Calculated properties

Calculations on holes in Ag2SnSeS2 (Cmc21) with r2SCAN + spin-orbit coupling (remark: The undoped crystal's own electrons and holes change the coefficient by 10 μV/K or more up to 10¹⁹ per cm³ at 600 K and up to 10²⁰ at 900 K, and the second set's often at heavier doping and lower temperature too. Those values, of which some even have their sign reversed, hang on the gap, and on giving electrons and holes the same relaxation time. r2SCAN usually makes a gap too narrow. HSE06 gives these bands a gap of 1.04 eV) yield a Seebeck coefficient (1e+18 cm⁻³ doping, 600 K) of 45 μV/K, a Seebeck coefficient (1e+19 cm⁻³ doping, 600 K) of 501 μV/K, a Seebeck coefficient (1e+20 cm⁻³ doping, 600 K) of 324 μV/K and a Seebeck coefficient (1e+21 cm⁻³ doping, 600 K) of 139 μV/K.
Calculations on electrons in the conduction band of stannite-type Cu2CdSnTe4 with r2SCAN + spin-orbit coupling (remark: The undoped crystal's own electrons and holes change the coefficient by 10 μV/K or more up to 10¹⁹ per cm³ at 300 K, up to 10¹⁹ at 600 K and up to 10²⁰ at 900 K, and the second set's often at heavier doping and lower temperature too. Those values hang on the gap, and on giving electrons and holes the same relaxation time. r2SCAN usually makes a gap too narrow. HSE06 gives these bands a gap of 0.51 eV) yield a Seebeck coefficient (1e+18 cm⁻³ doping, 600 K) of -67 μV/K, a Seebeck coefficient (1e+19 cm⁻³ doping, 600 K) of -112 μV/K, a Seebeck coefficient (1e+20 cm⁻³ doping, 600 K) of -104 μV/K and a Seebeck coefficient (1e+21 cm⁻³ doping, 600 K) of -42 μV/K.
Calculations on electrons in the conduction band of ordered Mg0.5Cd0.5Te (P3m1) with HSE06 + spin-orbit coupling yield a Seebeck coefficient (1e+18 cm⁻³ doping, 600 K) of -590 μV/K, a Seebeck coefficient (1e+19 cm⁻³ doping, 600 K) of -392 μV/K, a Seebeck coefficient (1e+20 cm⁻³ doping, 600 K) of -202 μV/K and a Seebeck coefficient (1e+21 cm⁻³ doping, 600 K) of -57 μV/K.
Calculations on holes in K2PtTe2 (Immm) with r2SCAN + spin-orbit coupling (remark: The undoped crystal's own electrons and holes change the coefficient by 10 μV/K or more up to 10¹⁹ per cm³ at 900 K, and the second set's often at heavier doping and lower temperature too. Those values, of which some even have their sign reversed, hang on the gap, and on giving electrons and holes the same relaxation time. r2SCAN usually makes a gap too narrow. HSE06 gives these bands a gap of 1.39 eV) yield a Seebeck coefficient (1e+18 cm⁻³ doping, 600 K) of 775 μV/K, a Seebeck coefficient (1e+19 cm⁻³ doping, 600 K) of 581 μV/K, a Seebeck coefficient (1e+20 cm⁻³ doping, 600 K) of 384 μV/K and a Seebeck coefficient (1e+21 cm⁻³ doping, 600 K) of 194 μV/K.
Calculations on electrons in coesite (SiO2) (C2/c) with r2SCAN + spin-orbit coupling yield a Seebeck coefficient (1e+18 cm⁻³ doping, 600 K) of -488 μV/K, a Seebeck coefficient (1e+19 cm⁻³ doping, 600 K) of -293 μV/K and a Seebeck coefficient (1e+20 cm⁻³ doping, 600 K) of -120 μV/K.
With HSE06 + spin-orbit coupling, we obtain for electrons in the conduction band of Mg2HgS3 (Fdd2) a Seebeck coefficient (1e+18 cm⁻³ doping, 600 K) of -410 μV/K, a Seebeck coefficient (1e+19 cm⁻³ doping, 600 K) of -220 μV/K and a Seebeck coefficient (1e+20 cm⁻³ doping, 600 K) of -75 μV/K.
Calculations on valence-band holes in Sc3InS6 (R3) with r2SCAN + spin-orbit coupling yield a Seebeck coefficient (1e+18 cm⁻³ doping, 600 K) of 657 μV/K, a Seebeck coefficient (1e+19 cm⁻³ doping, 600 K) of 461 μV/K, a Seebeck coefficient (1e+20 cm⁻³ doping, 600 K) of 277 μV/K and a Seebeck coefficient (1e+21 cm⁻³ doping, 600 K) of 136 μV/K.
Calculations on holes in PtSe2 (R-3m) with HSE06 + spin-orbit coupling yield a Seebeck coefficient (1e+18 cm⁻³ doping, 600 K) of 586 μV/K, a Seebeck coefficient (1e+19 cm⁻³ doping, 600 K) of 428 μV/K, a Seebeck coefficient (1e+20 cm⁻³ doping, 600 K) of 233 μV/K and a Seebeck coefficient (1e+21 cm⁻³ doping, 600 K) of 75 μV/K.
With HSE06 + spin-orbit coupling, we obtain for holes in antiperovskite Mg3AsN (Pm-3m) a Seebeck coefficient (1e+18 cm⁻³ doping, 600 K) of 561 μV/K, a Seebeck coefficient (1e+19 cm⁻³ doping, 600 K) of 365 μV/K, a Seebeck coefficient (1e+20 cm⁻³ doping, 600 K) of 186 μV/K and a Seebeck coefficient (1e+21 cm⁻³ doping, 600 K) of 85 μV/K.
Calculations on electrons in the conduction band of La2MgO4 (Cmce) with r2SCAN + spin-orbit coupling yield a Seebeck coefficient (1e+18 cm⁻³ doping, 600 K) of -592 μV/K, a Seebeck coefficient (1e+19 cm⁻³ doping, 600 K) of -394 μV/K, a Seebeck coefficient (1e+20 cm⁻³ doping, 600 K) of -203 μV/K and a Seebeck coefficient (1e+21 cm⁻³ doping, 600 K) of -57 μV/K.
Calculations on electrons in Bi2SeS2 (R-3m) with r2SCAN + spin-orbit coupling (remark: The undoped crystal's own electrons and holes change the coefficient by 10 μV/K or more up to 10¹⁸ per cm³ at 600 K and up to 10¹⁹ at 900 K, and the second set's often at heavier doping and lower temperature too. Those values hang on the gap, and on giving electrons and holes the same relaxation time. r2SCAN usually makes a gap too narrow. HSE06 gives these bands a gap of 0.62 eV) yield a Seebeck coefficient (1e+18 cm⁻³ doping, 600 K) of -288 μV/K, a Seebeck coefficient (1e+19 cm⁻³ doping, 600 K) of -241 μV/K and a Seebeck coefficient (1e+20 cm⁻³ doping, 600 K) of -94 μV/K.
Calculations on electrons in the conduction band of scheelite-type NdAsO4 with r2SCAN + spin-orbit coupling yield a Seebeck coefficient (1e+18 cm⁻³ doping, 600 K) of -700 μV/K, a Seebeck coefficient (1e+19 cm⁻³ doping, 600 K) of -503 μV/K, a Seebeck coefficient (1e+20 cm⁻³ doping, 600 K) of -317 μV/K and a Seebeck coefficient (1e+21 cm⁻³ doping, 600 K) of -152 μV/K.
With r2SCAN + spin-orbit coupling, we obtain for electrons in Sn5O2(PO4)2 (P-1) a Seebeck coefficient (1e+18 cm⁻³ doping, 600 K) of -580 μV/K, a Seebeck coefficient (1e+19 cm⁻³ doping, 600 K) of -383 μV/K, a Seebeck coefficient (1e+20 cm⁻³ doping, 600 K) of -190 μV/K and a Seebeck coefficient (1e+21 cm⁻³ doping, 600 K) of -59 μV/K.
With r2SCAN + spin-orbit coupling, we obtain for electrons in the conduction band of K2S3 (Cmc21) a Seebeck coefficient (1e+18 cm⁻³ doping, 600 K) of -587 μV/K, a Seebeck coefficient (1e+19 cm⁻³ doping, 600 K) of -390 μV/K, a Seebeck coefficient (1e+20 cm⁻³ doping, 600 K) of -202 μV/K and a Seebeck coefficient (1e+21 cm⁻³ doping, 600 K) of -58 μV/K.
Calculations on valence-band holes in RbSmSe2 (R-3m) with DFT-HSE06 yield a Seebeck coefficient (1e+18 cm⁻³ doping, 600 K) of 629 μV/K, a Seebeck coefficient (1e+19 cm⁻³ doping, 600 K) of 432 μV/K, a Seebeck coefficient (1e+20 cm⁻³ doping, 600 K) of 239 μV/K and a Seebeck coefficient (1e+21 cm⁻³ doping, 600 K) of 85 μV/K.
Calculations on electrons in the conduction band of RbGaCl4 (Pnma) with HSE06 + spin-orbit coupling yield a Seebeck coefficient (1e+18 cm⁻³ doping, 600 K) of -504 μV/K, a Seebeck coefficient (1e+19 cm⁻³ doping, 600 K) of -309 μV/K, a Seebeck coefficient (1e+20 cm⁻³ doping, 600 K) of -136 μV/K and a Seebeck coefficient (1e+21 cm⁻³ doping, 600 K) of -52 μV/K.
With r2SCAN + spin-orbit coupling, we obtain for valence-band holes in Mg2AsN3 (Cmc21) a Seebeck coefficient (1e+18 cm⁻³ doping, 600 K) of 742 μV/K, a Seebeck coefficient (1e+19 cm⁻³ doping, 600 K) of 544 μV/K, a Seebeck coefficient (1e+20 cm⁻³ doping, 600 K) of 348 μV/K and a Seebeck coefficient (1e+21 cm⁻³ doping, 600 K) of 172 μV/K.
Calculations on valence-band holes in Zn2(PO4)(OH) (P-1) with HSE06 + spin-orbit coupling yield a Seebeck coefficient (1e+18 cm⁻³ doping, 600 K) of 786 μV/K, a Seebeck coefficient (1e+19 cm⁻³ doping, 600 K) of 588 μV/K, a Seebeck coefficient (1e+20 cm⁻³ doping, 600 K) of 390 μV/K and a Seebeck coefficient (1e+21 cm⁻³ doping, 600 K) of 192 μV/K.
With r2SCAN + spin-orbit coupling, we obtain for electrons in the conduction band of SrAu2P4 (Fddd) (remark: The undoped crystal's own electrons and holes change the coefficient by 10 μV/K or more up to 10¹⁸ per cm³ at 300 K, up to 10²⁰ at 600 K and up to 10²⁰ at 900 K, and the second set's often at heavier doping and lower temperature too. Those values, of which some even have their sign reversed, hang on the gap, and on giving electrons and holes the same relaxation time. r2SCAN usually makes a gap too narrow. HSE06 gives these bands a gap of 0.45 eV) a Seebeck coefficient (1e+18 cm⁻³ doping, 600 K) of 59 μV/K, a Seebeck coefficient (1e+19 cm⁻³ doping, 600 K) of -70 μV/K, a Seebeck coefficient (1e+20 cm⁻³ doping, 600 K) of -218 μV/K and a Seebeck coefficient (1e+21 cm⁻³ doping, 600 K) of -83 μV/K.
With HSE06 + spin-orbit coupling, we obtain for valence-band holes in IOF3 (P212121) a Seebeck coefficient (1e+18 cm⁻³ doping, 600 K) of 642 μV/K, a Seebeck coefficient (1e+19 cm⁻³ doping, 600 K) of 444 μV/K, a Seebeck coefficient (1e+20 cm⁻³ doping, 600 K) of 251 μV/K and a Seebeck coefficient (1e+21 cm⁻³ doping, 600 K) of 96 μV/K.
Calculations on electrons in the conduction band of As2Se2S (C2/m) with r2SCAN + spin-orbit coupling (remark: The undoped crystal's own electrons and holes change the coefficient by 10 μV/K or more up to 10¹⁸ per cm³ at 900 K, and the second set's often at heavier doping and lower temperature too. Those values hang on the gap, and on giving electrons and holes the same relaxation time. r2SCAN usually makes a gap too narrow. HSE06 gives these bands a gap of 1.08 eV) yield a Seebeck coefficient (1e+18 cm⁻³ doping, 600 K) of -526 μV/K, a Seebeck coefficient (1e+19 cm⁻³ doping, 600 K) of -331 μV/K, a Seebeck coefficient (1e+20 cm⁻³ doping, 600 K) of -157 μV/K and a Seebeck coefficient (1e+21 cm⁻³ doping, 600 K) of -56 μV/K.
Calculations on electrons in the conduction band of Ti2Ru3As2 (R3m) with r2SCAN + spin-orbit coupling (remark: The undoped crystal's own electrons and holes change the coefficient by 10 μV/K or more up to 10¹⁹ per cm³ at 600 K and up to 10²⁰ at 900 K, and the second set's often at heavier doping and lower temperature too. Those values, of which some even have their sign reversed, hang on the gap, and on giving electrons and holes the same relaxation time. r2SCAN usually makes a gap too narrow. HSE06 gives these bands a gap of 0.86 eV) yield a Seebeck coefficient (1e+18 cm⁻³ doping, 600 K) of -271 μV/K, a Seebeck coefficient (1e+19 cm⁻³ doping, 600 K) of -518 μV/K, a Seebeck coefficient (1e+20 cm⁻³ doping, 600 K) of -334 μV/K and a Seebeck coefficient (1e+21 cm⁻³ doping, 600 K) of -157 μV/K.
With r2SCAN + spin-orbit coupling, we obtain for valence-band holes in RbCuO (I4/mmm) (remark: The undoped crystal's own electrons and holes change the coefficient by 10 μV/K or more up to 10¹⁸ per cm³ at 900 K, and the second set's often at heavier doping and lower temperature too. Those values hang on the gap, and on giving electrons and holes the same relaxation time. r2SCAN usually makes a gap too narrow; The holes are so heavy that they may hop rather than move in bands, which the calculation assumes) a Seebeck coefficient (1e+18 cm⁻³ doping, 600 K) of 762 μV/K, a Seebeck coefficient (1e+19 cm⁻³ doping, 600 K) of 564 μV/K, a Seebeck coefficient (1e+20 cm⁻³ doping, 600 K) of 365 μV/K and a Seebeck coefficient (1e+21 cm⁻³ doping, 600 K) of 156 μV/K.
With r2SCAN + spin-orbit coupling, we obtain for electrons in the conduction band of ABW-type RbAlSiO4 a Seebeck coefficient (1e+18 cm⁻³ doping, 600 K) of -485 μV/K, a Seebeck coefficient (1e+19 cm⁻³ doping, 600 K) of -290 μV/K and a Seebeck coefficient (1e+20 cm⁻³ doping, 600 K) of -117 μV/K.